Relaxed structures from a DFT study of Al(C2H5)3Cl adsorbed on Al-terminated D023-ZrAl3(110)

They can include metastable forms and reference structures, such as a clean host or a free molecule. Learned potentials proposed many of the starting structures, and made any amorphous part.

A slab (Al67C6ClH15Zr18), relaxed in rev-vdW-DF2 with the first 48 atoms held:
107
Lattice="12.1265 0 0 -0.2084 12.1247 0 0 0 30" pbc="T T F"
Al 6.063 0 6
Al 0.993 1.01 6
Al 8.05 2.021 6
Al 2.979 3.031 6
Al 10.036 4.042 6
Al 4.966 5.052 6
Al -0.104 6.062 6
Al 6.952 7.073 6
Al 1.882 8.083 6
Al 8.938 9.094 6
Al 3.869 10.104 6
Al 10.925 11.114 6
Al 3.529 0.505 7.417
Zr 10.662 1.439 7.417
Zr 5.437 2.602 7.417
Al 0.444 3.537 7.417
Al 7.502 4.546 7.417
Zr 2.508 5.481 7.417
Zr 9.41 6.644 7.417
Al 4.416 7.579 7.417
Al 11.474 8.588 7.417
Zr 6.481 9.523 7.417
Zr 1.256 10.685 7.417
Al 8.389 11.62 7.417
Al 6.063 0 8.834
Al 0.993 1.01 8.834
Al 8.05 2.021 8.834
Al 2.979 3.031 8.834
Al 10.036 4.042 8.834
Al 4.966 5.052 8.834
Al -0.104 6.062 8.834
Al 6.952 7.073 8.834
Al 1.882 8.083 8.834
Al 8.938 9.094 8.834
Al 3.869 10.104 8.834
Al 10.925 11.114 8.834
Zr 3.451 0.581 10.25
Al 10.584 1.516 10.25
Al 5.515 2.525 10.25
Zr 0.522 3.46 10.25
Zr 7.423 4.623 10.25
Al 2.43 5.558 10.25
Al 9.488 6.567 10.25
Zr 4.495 7.502 10.25
Zr 11.396 8.665 10.25
Al 6.403 9.599 10.25
Al 1.334 10.608 10.25
Zr 8.467 11.543 10.25
Al 8.052 2.023 11.587
Al 10.037 4.041 11.586
Al -0.105 6.06 11.587
Al 1.884 8.085 11.587
Al 3.868 10.105 11.587
Al 5.852 12.123 11.587
Al 1.008 1.025 11.705
Al 2.967 3.019 11.72
Al 4.977 5.063 11.718
Al 6.939 7.059 11.707
Al 8.945 9.1 11.706
Al 10.919 11.108 11.705
Zr 10.668 1.445 13.042
Zr 5.454 2.588 13.044
Zr 2.494 5.497 13.044
Zr 9.412 6.633 13.043
Zr 6.471 9.524 13.043
Zr 1.262 10.691 13.042
Al 3.482 0.564 13.408
Al 0.504 3.491 13.407
Al 7.443 4.596 13.415
Al 4.467 7.52 13.415
Al 11.363 8.702 13.474
Al 8.505 11.51 13.475
Al 8.064 2.004 14.238
Al 10.037 4.038 14.237
Al 12.013 6.081 14.238
Al 1.865 8.097 14.239
Al 3.866 10.105 14.237
Al 5.874 12.116 14.238
Al 1.031 1.049 14.493
Al 2.976 3.028 14.525
Al 4.968 5.053 14.519
Al 6.922 7.041 14.498
Al 8.879 9.03 14.606
Al 10.974 11.164 14.656
H 9.787 8.615 16.537
H 8.434 9.91 16.527
H 7.383 7.438 16.816
Cl 11.202 11.379 16.982
C 8.903 9.049 17.052
H 8.637 0.565 17.5
C 7.922 8.028 17.596
H 0.422 8.685 17.645
H 7.133 11.514 17.792
H 11.384 7.373 17.9
H 8.433 7.289 18.231
H 7.14 8.515 18.198
C 8.039 0.083 18.294
C -0.084 8.089 18.424
Al 9.888 10.101 18.499
H 7.421 0.872 18.755
H 0.693 7.491 18.928
C 8.725 11.48 19.312
C 11.253 8.984 19.396
H 9.564 0.09 19.844
H 11.951 9.636 19.951
H 8.095 11.021 20.097
H 10.769 8.357 20.169

A slab (Al67C6ClH15Zr18), relaxed in rev-vdW-DF2 with the first 48 atoms held:
107
Lattice="12.1265 0 0 -0.2084 12.1247 0 0 0 30" pbc="T T F"
Al 6.063 0 6
Al 0.993 1.01 6
Al 8.05 2.021 6
Al 2.979 3.031 6
Al 10.036 4.042 6
Al 4.966 5.052 6
Al -0.104 6.062 6
Al 6.952 7.073 6
Al 1.882 8.083 6
Al 8.938 9.094 6
Al 3.869 10.104 6
Al 10.925 11.114 6
Al 3.529 0.505 7.417
Zr 10.662 1.439 7.417
Zr 5.437 2.602 7.417
Al 0.444 3.537 7.417
Al 7.502 4.546 7.417
Zr 2.508 5.481 7.417
Zr 9.41 6.644 7.417
Al 4.416 7.579 7.417
Al 11.474 8.588 7.417
Zr 6.481 9.523 7.417
Zr 1.256 10.685 7.417
Al 8.389 11.62 7.417
Al 6.063 0 8.834
Al 0.993 1.01 8.834
Al 8.05 2.021 8.834
Al 2.979 3.031 8.834
Al 10.036 4.042 8.834
Al 4.966 5.052 8.834
Al -0.104 6.062 8.834
Al 6.952 7.073 8.834
Al 1.882 8.083 8.834
Al 8.938 9.094 8.834
Al 3.869 10.104 8.834
Al 10.925 11.114 8.834
Zr 3.451 0.581 10.25
Al 10.584 1.516 10.25
Al 5.515 2.525 10.25
Zr 0.522 3.46 10.25
Zr 7.423 4.623 10.25
Al 2.43 5.558 10.25
Al 9.488 6.567 10.25
Zr 4.495 7.502 10.25
Zr 11.396 8.665 10.25
Al 6.403 9.599 10.25
Al 1.334 10.608 10.25
Zr 8.467 11.543 10.25
Al 8.05 2.022 11.586
Al 10.035 4.042 11.587
Al 12.018 6.06 11.588
Al 1.883 8.082 11.584
Al 3.87 10.104 11.584
Al 5.854 12.12 11.587
Al 1.009 1.027 11.709
Al 2.967 3.018 11.72
Al 4.978 5.062 11.721
Al 6.941 7.058 11.709
Al 8.949 9.105 11.724
Al 10.924 11.112 11.697
Zr 10.663 1.447 13.047
Zr 5.451 2.584 13.044
Zr 2.491 5.493 13.043
Zr 6.465 9.518 13.031
Zr 1.268 10.684 13.035
Zr 9.404 6.637 13.057
Al 3.481 0.56 13.406
Al 0.501 3.489 13.407
Al 7.443 4.586 13.4
Al 4.465 7.515 13.408
Al 8.507 11.496 13.446
Al 11.342 8.713 13.496
Al 8.056 2.001 14.235
Al 10.034 4.042 14.237
Al 12.011 6.084 14.237
Al 1.861 8.092 14.229
Al 3.871 10.099 14.23
Al 5.876 12.105 14.234
Al 1.031 1.048 14.498
Al 2.973 3.024 14.526
Al 4.969 5.051 14.524
Al 6.915 7.021 14.492
Al 11.017 11.19 14.617
Al 8.846 9.027 14.726
H 8.597 10.512 16.549
C 8.693 9.428 16.761
H 6.554 9.166 17.022
H 9.683 9.083 17.102
Cl 11.441 11.163 17.066
H 8.067 0.469 17.27
H 10.216 1.817 17.341
H 7.51 7.715 17.377
C 7.493 8.813 17.476
C 8.69 0.484 18.186
C 9.533 1.773 18.203
H 8.902 2.677 18.166
Al 9.528 10.936 18.294
H 7.444 9.031 18.559
H 7.967 0.497 19.023
H 11.534 8.613 19.026
H 10.152 1.847 19.111
H 9.942 7.837 19.11
C 10.625 8.521 19.641
C 9.972 9.888 19.898
H 9.067 9.767 20.519
H 10.652 10.516 20.504
H 10.916 8.016 20.575

A slab (Al67C6ClH15Zr18), relaxed in rev-vdW-DF2 with the first 48 atoms held:
107
Lattice="12.1265 0 0 -0.2084 12.1247 0 0 0 30" pbc="T T F"
Al 6.063 0 6
Al 0.993 1.01 6
Al 8.05 2.021 6
Al 2.979 3.031 6
Al 10.036 4.042 6
Al 4.966 5.052 6
Al -0.104 6.062 6
Al 6.952 7.073 6
Al 1.882 8.083 6
Al 8.938 9.094 6
Al 3.869 10.104 6
Al 10.925 11.114 6
Al 3.529 0.505 7.417
Zr 10.662 1.439 7.417
Zr 5.437 2.602 7.417
Al 0.444 3.537 7.417
Al 7.502 4.546 7.417
Zr 2.508 5.481 7.417
Zr 9.41 6.644 7.417
Al 4.416 7.579 7.417
Al 11.474 8.588 7.417
Zr 6.481 9.523 7.417
Zr 1.256 10.685 7.417
Al 8.389 11.62 7.417
Al 6.063 0 8.834
Al 0.993 1.01 8.834
Al 8.05 2.021 8.834
Al 2.979 3.031 8.834
Al 10.036 4.042 8.834
Al 4.966 5.052 8.834
Al -0.104 6.062 8.834
Al 6.952 7.073 8.834
Al 1.882 8.083 8.834
Al 8.938 9.094 8.834
Al 3.869 10.104 8.834
Al 10.925 11.114 8.834
Zr 3.451 0.581 10.25
Al 10.584 1.516 10.25
Al 5.515 2.525 10.25
Zr 0.522 3.46 10.25
Zr 7.423 4.623 10.25
Al 2.43 5.558 10.25
Al 9.488 6.567 10.25
Zr 4.495 7.502 10.25
Zr 11.396 8.665 10.25
Al 6.403 9.599 10.25
Al 1.334 10.608 10.25
Zr 8.467 11.543 10.25
Al 6.064 0.001 11.586
Al 8.053 2.021 11.584
Al 10.037 4.038 11.585
Al -0.102 6.064 11.587
Al 1.883 8.088 11.588
Al 3.865 10.103 11.587
Al 1.005 1.022 11.703
Al 2.979 3.03 11.7
Al 4.983 5.069 11.721
Al 6.934 7.053 11.723
Al 8.935 9.089 11.686
Al 10.913 11.099 11.707
Zr 10.667 1.435 13.039
Zr 5.46 2.595 13.042
Zr 2.502 5.503 13.042
Zr 9.421 6.62 13.041
Zr 6.458 9.532 13.041
Zr 1.254 10.693 13.051
Al 3.463 0.58 13.443
Al 0.52 3.466 13.415
Al 7.447 4.6 13.425
Al 4.473 7.524 13.42
Al 11.386 8.68 13.432
Al 8.482 11.534 13.429
Al 6.071 0.002 14.235
Al 8.069 2.004 14.235
Al 10.048 4.022 14.236
Al -0.103 6.067 14.237
Al 1.866 8.101 14.239
Al 3.854 10.113 14.24
Al 3.007 3.059 14.483
Al 4.983 5.069 14.538
Al 6.935 7.054 14.539
Al 8.893 9.048 14.463
Al 1.014 1.03 14.576
Al 10.935 11.131 14.638
H 0.226 1.833 16.331
H 1.253 0.334 16.701
Cl 10.661 10.765 16.923
H 9.886 2.304 17.022
C 0.816 1.276 17.099
H 2.681 2.479 17.065
H 8.317 0.312 17.208
C 1.866 2.169 17.752
H 7.556 1.77 17.882
C 8.398 1.066 18.01
C 9.766 1.766 17.985
H 1.414 3.094 18.142
Al 11.373 0.622 18.227
H 2.349 1.654 18.596
H 9.788 2.558 18.759
H 8.229 0.534 18.96
H 0.518 10.095 19.202
H 1.646 11.434 19.452
C 0.745 10.948 19.861
C 11.686 11.924 19.948
H 10.811 11.413 20.389
H 0.008 0.615 20.655
H 1.025 10.533 20.843

A slab (Al67C6ClH15Zr18), relaxed in rev-vdW-DF2 with the first 48 atoms held:
107
Lattice="12.1265 0 0 -0.2084 12.1247 0 0 0 30" pbc="T T F"
Al 6.063 0 6
Al 0.993 1.01 6
Al 8.05 2.021 6
Al 2.979 3.031 6
Al 10.036 4.042 6
Al 4.966 5.052 6
Al -0.104 6.062 6
Al 6.952 7.073 6
Al 1.882 8.083 6
Al 8.938 9.094 6
Al 3.869 10.104 6
Al 10.925 11.114 6
Al 3.529 0.505 7.417
Zr 10.662 1.439 7.417
Zr 5.437 2.602 7.417
Al 0.444 3.537 7.417
Al 7.502 4.546 7.417
Zr 2.508 5.481 7.417
Zr 9.41 6.644 7.417
Al 4.416 7.579 7.417
Al 11.474 8.588 7.417
Zr 6.481 9.523 7.417
Zr 1.256 10.685 7.417
Al 8.389 11.62 7.417
Al 6.063 0 8.834
Al 0.993 1.01 8.834
Al 8.05 2.021 8.834
Al 2.979 3.031 8.834
Al 10.036 4.042 8.834
Al 4.966 5.052 8.834
Al -0.104 6.062 8.834
Al 6.952 7.073 8.834
Al 1.882 8.083 8.834
Al 8.938 9.094 8.834
Al 3.869 10.104 8.834
Al 10.925 11.114 8.834
Zr 3.451 0.581 10.25
Al 10.584 1.516 10.25
Al 5.515 2.525 10.25
Zr 0.522 3.46 10.25
Zr 7.423 4.623 10.25
Al 2.43 5.558 10.25
Al 9.488 6.567 10.25
Zr 4.495 7.502 10.25
Zr 11.396 8.665 10.25
Al 6.403 9.599 10.25
Al 1.334 10.608 10.25
Zr 8.467 11.543 10.25
Al 6.064 0.004 11.587
Al 8.045 2.02 11.587
Al 10.035 4.04 11.588
Al -0.101 6.062 11.585
Al 1.882 8.079 11.582
Al 3.868 10.104 11.584
Al 0.994 1.011 11.699
Al 2.969 3.02 11.702
Al 4.981 5.065 11.709
Al 6.956 7.076 11.687
Al 8.957 9.112 11.723
Al 10.907 11.097 11.721
Zr 10.64 1.446 13.042
Zr 2.512 5.476 13.039
Zr 9.432 6.633 13.042
Zr 6.471 9.545 13.04
Zr 1.264 10.662 13.041
Zr 5.429 2.605 13.053
Al 3.453 0.571 13.441
Al 0.515 3.463 13.414
Al 7.404 4.635 13.441
Al 4.503 7.489 13.426
Al 11.419 8.641 13.426
Al 8.446 11.565 13.42
Al 6.054 0.015 14.239
Al 8.032 2.037 14.238
Al 10.031 4.041 14.237
Al -0.084 6.051 14.238
Al 1.9 8.066 14.232
Al 3.867 10.098 14.232
Al 0.965 0.982 14.481
Al 6.994 7.121 14.466
Al 8.957 9.112 14.54
Al 10.909 11.097 14.539
Al 2.959 3.012 14.573
Al 4.942 5.048 14.648
H 2.089 3.688 16.356
H 3.679 2.802 16.688
Cl 5.262 5.348 16.94
H 1.462 6.102 16.983
H 3.391 7.778 16.965
H 1.677 1.203 17.099
C 2.717 3.162 17.116
H 1.899 8.511 17.601
C 1.94 2.032 17.787
C 2.655 7.727 17.787
C 2.041 6.324 17.903
H 0.997 2.4 18.218
Al 3.269 4.788 18.212
H 2.527 1.587 18.604
H 1.292 6.321 18.719
H 3.196 8.014 18.703
H 4.836 3.645 19.887
C 4.06 4.425 19.986
H 5.454 6.12 20.092
H 3.278 3.975 20.626
C 4.646 5.663 20.686
H 3.881 6.441 20.838
H 5.068 5.429 21.677

A slab (Al67C6ClH15Zr18), relaxed in rev-vdW-DF2 with the first 48 atoms held:
107
Lattice="12.1265 0 0 -0.2084 12.1247 0 0 0 30" pbc="T T F"
Al 6.063 0 6
Al 0.993 1.01 6
Al 8.05 2.021 6
Al 2.979 3.031 6
Al 10.036 4.042 6
Al 4.966 5.052 6
Al -0.104 6.062 6
Al 6.952 7.073 6
Al 1.882 8.083 6
Al 8.938 9.094 6
Al 3.869 10.104 6
Al 10.925 11.114 6
Al 3.529 0.505 7.417
Zr 10.662 1.439 7.417
Zr 5.437 2.602 7.417
Al 0.444 3.537 7.417
Al 7.502 4.546 7.417
Zr 2.508 5.481 7.417
Zr 9.41 6.644 7.417
Al 4.416 7.579 7.417
Al 11.474 8.588 7.417
Zr 6.481 9.523 7.417
Zr 1.256 10.685 7.417
Al 8.389 11.62 7.417
Al 6.063 0 8.834
Al 0.993 1.01 8.834
Al 8.05 2.021 8.834
Al 2.979 3.031 8.834
Al 10.036 4.042 8.834
Al 4.966 5.052 8.834
Al -0.104 6.062 8.834
Al 6.952 7.073 8.834
Al 1.882 8.083 8.834
Al 8.938 9.094 8.834
Al 3.869 10.104 8.834
Al 10.925 11.114 8.834
Zr 3.451 0.581 10.25
Al 10.584 1.516 10.25
Al 5.515 2.525 10.25
Zr 0.522 3.46 10.25
Zr 7.423 4.623 10.25
Al 2.43 5.558 10.25
Al 9.488 6.567 10.25
Zr 4.495 7.502 10.25
Zr 11.396 8.665 10.25
Al 6.403 9.599 10.25
Al 1.334 10.608 10.25
Zr 8.467 11.543 10.25
Al 8.046 2.014 11.616
Al 10.037 4.042 11.595
Al -0.1 6.065 11.567
Al 1.884 8.085 11.583
Al 3.866 10.103 11.584
Al 5.853 12.12 11.56
Al 1.001 1.025 11.717
Al 2.967 3.018 11.718
Al 4.982 5.06 11.717
Al 6.943 7.057 11.716
Al 8.952 9.108 11.717
Al 10.91 11.108 11.717
Zr 10.65 1.455 13.036
Zr 5.441 2.583 13.038
Zr 2.51 5.492 13.043
Zr 9.426 6.642 13.038
Zr 6.472 9.523 13.042
Zr 1.259 10.682 13.047
Al 3.448 0.572 13.425
Al 0.5 3.488 13.415
Al 7.483 4.559 13.424
Al 4.491 7.506 13.437
Al 11.407 8.666 13.427
Al 8.431 11.584 13.407
Al -0.089 6.09 14.206
Al 1.889 8.087 14.231
Al 3.865 10.098 14.232
Al 5.825 12.107 14.195
Al 10.073 4.063 14.324
Al 8.049 2 14.408
Al 0.98 1.03 14.539
Al 2.976 3.027 14.541
Al 4.996 5.039 14.533
Al 6.965 7.044 14.532
Al 8.942 9.106 14.538
Al 10.899 11.131 14.538
H 10.638 3.248 16.288
H 9.282 4.518 16.302
H 11.611 5.724 16.603
Cl 7.815 1.713 16.738
C 10.143 4.069 16.849
H 10.592 0.345 17.44
H 6.471 4.467 17.403
C 11.114 5.108 17.388
H 11.876 1.538 17.694
H 7.645 5.763 17.688
H 11.924 4.631 17.962
H 10.604 5.823 18.053
C 11.17 0.871 18.221
C 6.976 5.046 18.197
Al 9.128 3.015 18.264
H 11.778 0.112 18.741
H 6.199 5.643 18.704
C 10.246 1.654 19.167
C 7.75 4.125 19.155
H 9.592 0.952 19.714
H 7.043 3.466 19.689
H 10.851 2.151 19.949
H 8.23 4.732 19.945
